| compound | space group | system | functional | remark | result |
|---|---|---|---|---|---|
| acetic acid adsorbed on β-Si3N4(0001) with 6.0 NH2 and 6.0 NH per nm² | - | molecular adsorption, coverage 0.67 nm⁻² | r²SCAN+rVV10 | - | adsorbate charge state from Bader charge analysis (net charge, electron gain negative) -0.10 e; ΔE_vac on adsorption 0.38 eV |
| first transition state in the aqueous oxidation of the Si-Sb bond of SiH2(OH)-SbH2 (a cluster model of antimony-doped silicon) by peracetic acid | - | 3 further explicit waters, etchant at 1 mol/L, multistep oxidation; at this point: Sb-O forms and O-O breaks | B3LYP-D4/C-PCM | - | Si-Sb bond distance (bond to the leaving group) 2.598 Å; imaginary frequency magnitude 518 cm-1 |
| NH₂/H-terminated AlN(10-10) (one NH₂ on each surface Al, one H on each surface N) | - | band of the N-H stretch of hydrogen-bonded NH2 bonded to Al (one mode per cell) at the reacting site after the step N-H* + HfCl4 → N-HfCl3* + HCl, cell covering 0.9 square nanometres | HSE06-D3(BJ) | not checked against measurements; the product may have lower forms | IIR per cell (E ⊥ surface) 1.7 km/mol |
| diamond cubic Si | No. 227 | Mn interstitial defect (Mnᵢ), total spin moment of 5 μB in the +2 charge state and 4 μB in the +1 charge state | HISS | such values missed their lab check | energy released on relaxing charge state +2 from the equilibrium geometry of charge state +1 to its own 0.09 eV; SHR in charge state +2, from the geometry of charge state +1 3.1; effective phonon energy at charge +2, +2/+1 configuration coordinate 30 meV; energy released on relaxing charge state +1 from the equilibrium geometry of charge state +2 to its own 0.08 eV; SHR in charge state +1, from the geometry of charge state +2 2.8; effective phonon energy at charge +1, +2/+1 configuration coordinate 30 meV |
| borophosphosilicate glass (BPSG) with 3 B and 2 P atoms per 14 Si atoms (Si₂₈B₆P₄O₇₅ cell) | - | reaction B-O + H2O → B-OH + H-O of one molecule with one B-O bond, local geometry of one site picked for a low-energy final state: 1.36 Å bond from the attacked B (3 O ligands) to the leaving O (bound to 1 B and 1 Si, 149° apart) | r²SCAN+rVV10 | the glass is a bond-switching model | zero-point shift in the energy of the molecular precursor state at the bond (free gas and empty glass as reference) 0.09 eV; zero-point correction to ETS, with the free gas and the empty glass as reference 0.00 eV |
| a-SiO₂ slab with 4.1 surface OH per nm² | - | reaction OH* + tBuCOOH → O2CtBu* + H2O (tBuCOOH = pivalic acid), 1.45 nm² surface unit cell, gas-phase pressure of 10 Pa | transition-state theory on HSE06-D3(BJ)//r²SCAN+rVV10 | r2SCAN+rVV10 missed its lab check on sticking probabilities; one patch of a glass that a learned potential made; the saddle covers only part of the step; the slab has a lower form | Arrhenius parameter Ea for the rate constant from the adsorbed state at 250 °C 1.24 eV; common logarithm of the forward reaction rate coefficient (per second, from the adsorbed state) at 250 °C 0.5; log10 of the reverse rate constant in s⁻¹ at 250 °C 7.9; log10 of the fraction of impinging molecules that react at 250 °C -6.0 |
| pyrite-type PtSb2 | Pa-3 | r2SCAN structure | DFT-PBEsol | it has a gap, or nearly one, in some functional, so may be no metal | ballistic-limit conductance per cross-sectional area, current crossing the (001) plane 0.0540 ×10¹⁵ S/m²; ballistic-limit conductance per cross-sectional area, current crossing the (110) plane 0.0529 ×10¹⁵ S/m²; ballistic-limit conductance per cross-sectional area, current crossing the (111) plane 0.0529 ×10¹⁵ S/m² |
| bare Mo(110) | - | benzenethiol adsorbed, 1.12 nm² cell | transition-state theory on optB88-vdW//r²SCAN+rVV10 | not checked against measurements | Ea(molecular desorption, 250 °C) in the Arrhenius rate law 3.17 eV; log10[k_des,mol (s⁻¹)] at 150 °C -17.9; log10[k_des,mol (s⁻¹)] at 250 °C -10.7; log10[k_des,mol (s⁻¹)] at 350 °C -5.8; log10[k_des,mol (s⁻¹)] at 450 °C -2.3 |
| H at the Σ9 (221)[1-10] symmetric tilt grain boundary in fcc Cu | - | interstitial, 2.61 solute atoms per nm² | PBEsol + Landauer transport | the same calculation in r2SCAN missed its lab check on pure metals' clean boundaries | segregation-induced change in GB specific resistance 0.029 fΩ m²; ASR (area-specific resistance) 0.274 fΩ m²; electron reflection coefficient R (mean) 23.8 %; Landauer conductance per unit area 0.8689 ×10¹⁵ S/m² |
| gas-phase ligand exchange between WF₆ and SiH₂Cl₂ to form WHF₅ and SiHCl₂F | - | - | ωB97X-D3(BJ) | - | R_W–F (reacting bond in reactant 1) 1.84 Å; Mayer bond index for the W-F bond that reacts in the first reactant 1.09; q(W) (Hirshfeld, reactant 1) 0.99 e; bond distance d(Si–H) (reactant 2, reacting bond) 1.47 Å; Mayer bond order (MBO) of the reactive Si–H bond in the second reactant 0.94; charge on the silicon centre in the second reactant by Hirshfeld partitioning 0.35 e |
| Li–Sc pair (neutral atoms, isolated) | - | lowest state found, referenced to the free atoms | scalar-relativistic MP2 | not checked against measurements | energy relative to the separated atoms at R = 0.07 Å 8112.3 eV; energy relative to the separated atoms at R = 0.1 Å 4819.1 eV; energy relative to the separated atoms at R = 0.125 Å 3404.8 eV; energy relative to the separated atoms at R = 0.15 Å 2535.0 eV; energy relative to the separated atoms at R = 0.2 Å 1548.1 eV; energy relative to the separated atoms at R = 0.25 Å 1010.6 eV |
| Hf-substituted rutile TiO₂ (1 Hf_Ti per 8-f.u. cell) | - | (001) film, 0% epitaxial strain, C2/m structure | DFT (LDA) | not checked against measurements | strain energy with respect to the stress-free structure 0.0 meV per formula unit; average biaxial stress (+ tensile, − compressive) 0.0 GPa |